Calculated properties

1. strontium aluminum telluride (SrAl₂Te₄), thin film exposing the (100) face, about 12 Å thick (on the ordered crystal's own axes): DFT-HSE06 ionization energy 5.96 eV
2. rhombohedral Ir-Co-Zn compound Ir₂CoZn [No. 160]: DFT-PBEsol net magnetization 0.53 μB/atom
3. monoclinic PbSSnTe [No. 8], (010) surface, 6.4 Å film: r2SCAN+rVV10 E_surf 0.50 J/m^2
4. SrO [P42/mnm]: DFT-PBEsol theoretical band-gap energy 2.22 eV; vs expt.: SrO (Fm-3m): band gap 5.8 eV
5. rhombohedral AsCl₆K₂Tl [No. 146], substitutional strontium on the potassium site (site 1 of 2), 1 in 6: DFT-HSE06 (remark: doubtful: it includes the strain energy of another functional's geometry) substitutional energy -0.63 eV
6. Ti5Ni4P4 [P-1], neutral Ti vacancy (4-fold site), 26-atom cell, from the pure elements: DFT-r2SCAN defect formation enthalpy ΔHf 3.21 eV
7. tetragonal Ta-Ni-Zn compound TaNi₆Zn [No. 123]: DFT-r2SCAN a-axis lattice constant 3.609 angstrom, length of lattice vector c 7.038 angstrom
8. tetragonal BrCl₅Rb₂Zr [No. 107]: DFT-PBEsol (remark: doubtful) electron effective mass 1.61 m_e
9. trigonal Co-Ag compound CoAg [No. 164], (10-10) surface, 4.7 Å film: DFT-PBEsol (remark: doubtful: this method may have relaxed the cell to another structure than the given one) E_surf 1.39 J/m^2
10. sodium titanium oxide (Na₂TiO₃), thin film exposing the (001) face, about 8 Å thick, with Li for the outermost Na: DFT-PBEsol E_vac − E_CBM 2.66 eV
11. rhombohedral AtBaBiSr [No. 160], substitutional calcium on the strontium site, 1 in 7: DFT-HSE06 theoretical widest DOS gap near the Fermi level EF 1.406 eV, theoretical energy gap between occupied and unoccupied states 1.406 eV
12. monoclinic CFe₂Sn₂Y₂ [No. 12], (010) surface, 8.1 Å film: DFT-HSE06 (remark: doubtful: it includes the strain energy of another functional's geometry) E_surf 0.69 J/m^2
13. Y3Sc2In2N7 [R3m], Ti substituting for Y (site 1 of 3), 1 in 9: r2SCAN+D3(BJ)-ATM substitutional energy 0.85 eV
14. hexagonal niobium silicide (Nb₅Si₃) [No. 193], substitutional vanadium on the silicon site, 1 in 12: DFT-HSE06 substitutional energy 2.39 eV
15. orthorhombic Ti-Ni-Al compound Ti₄NiAl₇ [No. 71]: DFT-HSE06 density of states N(E) averaged over approximately EF ± 0.4 eV 0.359 states/eV per atom
16. monoclinic magnesium cadmium telluride (MgCdTe₂) [No. 8], (010) surface, 11.4 Å film: DFT-PBEsol theoretical minimum direct band gap 1.864 eV
17. Ti4VGe3 [I4/mcm], (101) surface, 11.1 Å film: DFT-PBEsol density of states N(E) averaged over approximately EF ± 0.2 eV 1.061 states/eV per atom
18. Cd6ZnSe3Te4 [Cm]: DFT-HSE06 theoretical widest DOS gap near the Fermi level EF 1.369 eV, theoretical energy gap between occupied and unoccupied states 1.369 eV
19. monoclinic niobium molybdenum germanide (NbMoGe₄) [No. 12], (100) surface, 12.5 Å film: HSE03 (remark: doubtful: it includes the strain energy of another functional's geometry) E_surf 1.49 J/m^2
20. tetragonal uranium nickel antimonide (UNiSb₂) [No. 129], (101) surface, 7.7 Å film: PBEsol+SOC E_surf 1.16 J/m^2
21. trigonal Pt-Ni-Cu-Al compound Pt₂Ni₂Cu₂Al₉ [No. 164], neutral vacancy on the aluminum sublattice (next to 6 Al, 4 Cu and 1 Pt), 45-atom cell: rev-vdW-DF2 density of states N(E) averaged over approximately EF ± 0.4 eV 0.244 states/eV per atom
22. orthorhombic francium gallium phosphide (FrGaP) [No. 71]: r2SCAN+SOC (remark: doubtful: it includes the strain energy of another functional's geometry) formation enthalpy -0.45 eV per atom
23. orthorhombic Pd-Cu compound Pd₄Cu [No. 69]: EAM (force field) B0 177 GPa
24. orthorhombic niobium tin germanide (Nb₅SnGe₂) [No. 69], neutral niobium antisite on the tin site, 32-atom cell, from the pure elements: DFT-PBEsol defect formation enthalpy ΔHf 2.21 eV
25. rhombohedral copper bismuth sulfide (CuBiS₂) [No. 166], (11-20) surface, 6.3 Å film: DFT-HSE06 E_surf 0.40 J/m^2
26. gallium aluminum selenide (GaAlSe₃), neutral vacancy on the selenium sublattice (next to 2 Al and 1 Ga) in a sheet, 60-atom cell: HISS theoretical widest DOS gap near the Fermi level EF 2.446 eV, theoretical energy gap between occupied and unoccupied states 2.446 eV
27. orthorhombic Al₃CoCu₂Sc₂Zr [No. 38], (010) surface, 22.6 Å film: HISS work function Φ 3.33 eV
28. Ni9HfTi8 [P31m]: DFT-PBEsol density of states N(E) averaged over approximately EF ± 0.4 eV 1.190 states/eV per atom, mixing energy relative to NiTi and NiHf in the P31m structure 12.68 meV per atom
29. C54 TiGe2 [Fddd]: HSE12 density of states N(E) averaged over approximately EF ± 0.2 eV 0.237 states/eV per atom
30. columbite O₂Ti, substitutional silver on the titanium site, 1 in 8: mBEEF (remark: doubtful: it includes the strain energy of another functional's geometry) substitutional energy 11.27 eV
31. ZrNb2Fe9 [R-3m]: DFT-PBEsol density of states N(E) averaged over approximately EF ± 0.4 eV 1.233 states/eV per atom, spin polarisation of the electronic states near the Fermi level -11.18 %, highest spin moment of any atom 1.525 μ_B
32. LaPo [Fm-3m]: HISS theoretical band-gap energy 0.00 eV